formula	case	theory	remark	result
amorphous In-Zn oxide (In:Zn = 2:1)	Zn atom (bonded to 4 O; to 5 O without the defect; 3.23 Å from the defect) at interstitial H (charge -1; as a hydroxyl; nearest metals Zn at 2.4 Å, Zn at 2.7 Å, Zn at 2.7 Å, In at 2.8 Å and In at 2.9 Å)	r²SCAN	such values missed their lab check; a learned potential made the glass; it may ionize in a larger cell; metals trap two of the electrons, and in HSE06 such forms are almost never as stable as charge +1; includes a lasting rearrangement of the glass	quadrupole coupling C_Q of ⁶⁷Zn -16.3 MHz; field-gradient asymmetry η 0.30
Pt(111)/w-Al0.67Sc0.33N(0001)/Pt(111) capacitor in short circuit	8 cation planes thick, ordered alloy with zigzag chains of the rarer cation, fcc Pt strained to fit the film, abrupt single-domain model, with Sc in place of all the outermost cations at its top interface, polarized away from the top interface, planes counted from the interface that the polarization points away from	r2SCAN+rVV10	not checked against measurements	density of states at the Fermi level in cation plane 7 0.0093 per eV per cation; density of states at the Fermi level in cation plane 8 0.017 per eV per cation
H at an interstitial site in amorphous In-Ga-Sn oxide (In:Ga:Sn = 4:1:1 at. ratio)	E_F at the CBM, referenced to ½H2	r²SCAN	a learned potential made the glass; not checked against measurements; some of its traps are shallow in r2SCAN, and may ionise in a larger cell	standard deviation over sites of the formation energy (charge -1) 0.60 eV
AlN	Zr_Al-Ga_Al complex, charge 0, spin 1/2, about Cs symmetry, nucleus: Al with 4 N at 1.87 to 1.92 Å, 3.0 Å from the atom with the most spin	r2SCAN on HSE06 geometries	the isotropic part lacks core polarization	isotropic ²⁷Al hyperfine coupling a 26.6 MHz; axial ²⁷Al hyperfine coupling b (A∥ = a + 2b) 0.47 MHz
hafnium-doped anatase TiO2 (I41/amd), 3.12% Ti-site substitution, 9.1×10²⁰ cm⁻³	periodically repeated neutral dopants, lattice constants fixed at the undoped r2SCAN values, no SOC	LAK on r2SCAN geometries	not checked against measurements	dopant scattering potential for electrons (rms matrix element times cell volume, between states 0.66 Å⁻¹ apart and 0.12 eV from the band edge) 39 eV Å³
amorphous In-Ga oxide (In:Ga = 1:1)	O atom (bonded to 3 In and 1 Ga at 1.87 to 2.39 Å), defect-free, quenched sample 7	HSE06 on r2SCAN geometries	such values missed their lab check; a learned potential made the glass	quadrupole coupling C_Q of ¹⁷O -3.40 MHz
Rh(CH2CHCH2)3* + O* → Rh(CH2CHCH2)2(CH2CHCH)* + OH* on Rh(211) (7.9 O/nm² precoverage)	1.78 nm² surface supercell	rev-vdW-DF2	this method missed its lab check on clean surfaces' barriers; the barrier may be far too high, as the path may not begin at the reactant's lowest pose; the layer rearranges into a higher form than its reference, and a lower one may exist; it binds differently on the clean surface; the clean surface's cell may differ in width	energy of the transition state less that on the clean surface, both relative to the gas 3.30 eV
cyclo[CH(CH2CH3)CH2CH2CH2CH2] adsorbed on Ir(100)	-	optB88-vdW//rev-vdW-DF2	the same calculation in rev-vdW-DF2 missed its lab check	adsorption energy (negative if bound) -1.03 eV; formation energy (against CH4(g) and H2(g)) 3.63 eV
gaseous BCl(OCH3)2	-	ωB97X-D3(BJ)	-	dipole moment 2.46 D
bare (0001)-oriented Ru	band of the C-H stretch of CH3 bonded to N (the highest in wavenumber of 7 such; 2 modes per cell) at the reacting site after the step Ta(NMe2)5 → Ta(NMe2)4* + NMe2*, 1.0 nm² supercell	rev-vdW-DF2	such values missed their lab check in r2SCAN+rVV10; the product may have lower forms	harmonic wavenumber (intensity-weighted mean) 3096 cm-1
amorphous InGaZnO4 with 6.9 OH per nm²	Zn atom (bonded to 3 O of the surface) of the adsorbed product of the step O-H* + O-ZnEt* → (O)2Zn* + C2H6 (earlier: ZnEt2 binds at O-H and loses Et as C2H6), coverage 0.86 per nm²	HSE06 ΔSCF on r2SCAN+rVV10 geometries	its lab check passed, but had no case like this; one small patch, and a learned potential made the glass; the surface is metastable, as it has a lower form; its calibration, in a metal, may not carry over; the product may have lower forms	core-level Zn 2p3/2 binding energy (from the vacuum level of the adsorbate-free surface, calibrated to one measured line) 1027.45 eV
(100) surface of molybdenum, initially bare, with 10.1 nitrogen atoms added per square nanometer	recoil ejection of N from the surface, single trajectory, topmost N bonded to 5 Mo atoms of the slab and given 7.976 eV of kinetic energy along the outward normal, 0.79 nm² supercell, T = 0 K	r2SCAN molecular dynamics	-	kinetic energy of the N along the normal (at 93.42 fs) 0.13 eV